DFT results

Compound, Symmetry, Case, Functional, Remark, Result
Mg2Rh3Si, Cmmm, -, r²SCAN, -, density of electronic states g(E) within roughly 0.4 eV on either side of the Fermi level 0.231 states/eV per atom
chalcopyrite ZnSiAs2, I-42d, -, r²SCAN, -, Hill shear modulus 49.17 GPa; modulus of elasticity (Hill average) 121.9 GPa; c11 124.0 GPa; c12 52.98 GPa; c13 56.61 GPa; c33 121.2 GPa
InGa6P5As2, No. 160, "v_Ga⁰ defect (site 3 of 6), 42-atom simulation cell, with respect to the elemental phases", MACE-MPA-0+D3(BJ) (machine-learned potential), -, defect formation enthalpy ΔH_f 1.2 eV
BaSrMn2O5, No. 123, "Ni_Mn defect, 1/8 substitution", GGA-PBEsol, not the ground state, energy of substitution 1.5 eV
Sc4AsSb3, Cmmm, "neutral H interstitial, 32-atom cell", r²SCAN, "doubtful: the average over energy may be far from the value at the Fermi level itself, and can even change the other way", density of electronic states g(E) within roughly 0.4 eV on either side of the Fermi level 0.182 states/eV per atom
Co2Cu3, No. 12, -, r²SCAN, -, volume per atom 11 A^3/atom
Mo2N3, Cm, "(010) surface, 12.8 Å film", HISS, -, calculated minimum direct band gap 0.548 eV
palladium phosphide sulfide, No. 198, "(001) surface plane, 5.8 Å thick film", HSE, doubtful: it includes the strain energy of another functional's geometry, surface energy 0.3 J/m^2
Sc5ZrRh4, P4/mmm, "(110) surface, 9.0 Å film", PET-OMat-S (machine-learned potential), -, surface energy 1.4 J/m^2
NaHf2ZrO6, No. 8, -, r²SCAN, -, crystal density 7.461 g/cm^3; ⟨d_NN⟩ 2.075 Å; unit-cell parameter a 14.26 Å; b-axis length 3.175 Å; c-axis lattice parameter 5.576 Å; angle between the a and c axes of the conventional cell 90.82 deg
TiP2O6F2, P-3, "sheet, 1 layer", r2SCAN+D3(BJ), -, EA 5.1 eV
Sr6Zn5Al, No. 65, "Ba_Sr defect (8-fold site), 16.7% Ba doping", r²SCAN, -, density of electronic states g(E) within roughly 0.4 eV on either side of the Fermi level 0.677 states/eV per atom
MgPb2SSe2, No. 44, "(100) surface plane, 4.1 Å thick film", vdW-DF3-opt2, doubtful: it includes the strain energy of another functional's geometry, surface energy 0.4 J/m^2
MnPtGe, No. 187, -, HSE, doubtful: it includes the strain energy of another functional's geometry, enthalpy of formation -0.5 eV atom⁻¹
Co3GaAl2, No. 123, -, MACE-MPA-0 (machine-learned potential), -, volume per atom 12 A^3/atom
wurtzite magnesium selenide, No. 186, "Sb_Se defect, 1/24 substitution", r2SCAN+rVV10, doubtful: it includes the strain energy of another functional's geometry, energy of substitution 3.7 eV